bismuth antimonide (BiSb) (P2_1/m) by GGA-PBE → volume 34.8 Å^3/atom
Pt2S3Se (P3m1) by rVV10 → frequency of the lowest Γ-point optical mode (negative values denote imaginary frequencies) 34.83 cm^-1
AlB5N6 (P-6m2) by PBE+D3(BJ) (remark: doubtful) → heat of formation -0.76 eV/atom
Pd2AgBi (Fm-3m) by GGA-PBEsol → density of states N(E) averaged over approximately EF ± 0.2 eV 0.374 states/eV per atom, average band velocity magnitude at EF 7.565 10⁵ m/s, Hill-averaged shear modulus GH 24.75 GPa, VRH Young's modulus 69.91 GPa, elastic stiffness coefficient c11 142.7 GPa, elastic stiffness coefficient c12 128.2 GPa
Nb6GaPb (Pm-3) by MACE-MPA-0 (machine-learned potential) → heat of formation -0.05 eV/atom
PbGe4 (I-4m2) by SevenNet-l3i5 (machine-learned potential) → volume 27.3 Å^3/atom
Cu6SnSb (Pmm2) by rev-vdW-DF2 → computed Eg 0.00 eV
InGaO3 (R3c), uniaxial strain ε = +3% along [0001] by GGA-PBEsol → a 5.229 Å, c-axis length 14.21 Å, crystal density 6.885 g cm⁻³, mean nearest-neighbor separation 1.982 Å, minimum first-shell coordination distance d_min of Ga 1.947 Å, distance from Ga to its farthest first-shell neighbor 2.126 Å
Fe2CoNiB4 (Pm), under biaxial strain of +2% in the (001) plane, other dimensions fixed by PET-OMat-S (machine-learned potential) → strain energy per atom 11.92 meV atom⁻¹, average of the two in-plane principal stresses (tension taken as positive) 11.54 GPa
Sr3CuFe2O6 (P4/mmm), -0.8% biaxial strain parallel to (001) by GGA-PBEsol → volume 12.7 Å^3/atom
La2FeAlO6 (P4/mmm) by PET-OMat-S (machine-learned potential) → Hill-averaged shear modulus GH 108.9 GPa, VRH Young's modulus 254.5 GPa, elastic stiffness coefficient c11 254.0 GPa, elastic stiffness coefficient c12 65.31 GPa, elastic stiffness coefficient c13 60.74 GPa, elastic stiffness coefficient c33 270.6 GPa
CuO4I (I-42m) by PBE+D3(BJ) → volume 14.2 Å^3/atom
TiO2 (P42/nmc), at 2 GPa by MACE-MPA-0+D3(BJ) (machine-learned potential) → frequency of the lowest Γ-point optical mode (negative values denote imaginary frequencies) -54.94 cm^-1
TiCu (P-6m2), under biaxial strain of -2.4% in the (0001) plane, other dimensions fixed by r²SCAN → density of states N(E) averaged over approximately EF ± 0.2 eV 0.916 states/eV per atom, average band velocity magnitude at EF 3.391 10⁵ m/s
CoAuCuIn (F-43m) by LDA → density of states N(E) averaged over approximately EF ± 0.2 eV 0.669 states/eV per atom, average band velocity magnitude at EF 4.555 10⁵ m/s, largest atomic spin magnetic moment 0.489 μ_B
NbWN2Cl2 (Cm), +2.4% biaxial strain parallel to (100) by PBE+D3(BJ) → volume 15.8 Å^3/atom